Calculated properties

| Crystal | Symmetry | Theory | Computed electronic band gap [eV] |
|---|---|---|---|
| Ba3P4 | Fdd2 | DD-r²SCANH with spin-orbit coupling | 1.23 |
| Y2ScN3 | P-3m1, No. 164 | B3LYP | 1.49 |
| Bi2O2(SO4) | C2/c | hybrid DFT (HSE06) | 4.12 |
| BeCdSi2Sb4 | I-4, No. 82 | hybrid DFT (HSE06) | 1.00 |
| Cs2ZnSnTe4 | I-42m | DD-r²SCANH with spin-orbit coupling | 1.62 |
| BaH(OH) | Pnma, No. 62 | DD-r²SCANH with spin-orbit coupling | 6.11 |
| MgHg4Te5 | I-4m2 | hybrid DFT (HSE06) | 0.43 |
| V2MoRe | Fm-3m, No. 225 | DFT (r2SCAN) | 0.00 |
| magnesium tetraphosphide (MgP4) | P2_1/c, No. 14 | evGW0 | 1.46 |
| CdAlSbS | Pmn21 | r²SCAN+rVV10 | 1.08 |
| LaCdSbO | P4/nmm | hybrid DFT (HSE06) | 1.30 |
| ordered Mg0.4Cd0.2Zn0.4Se | Imm2, No. 44 | DFT (r2SCAN) | 1.96 |
| ordered HgTe0.25S0.75 | Pmn2_1, No. 31 | r²SCANh | 0.23 |
| brüggenite (Ca(IO3)2·H2O) | - | r²SCAN0 | 6.33 |
| Li2ZnSiO4 | Pmn21 | DFT (r2SCAN) | 4.63 |
| Cs2PtC2 | P-3m1, No. 164 | hybrid DFT (HSE06) | 1.93 |